{"formula": "L12 Al3Zr", "xc": "HSE06", "density of states within about 0.4 eV of the Fermi energy [states/eV per atom]": 0.368}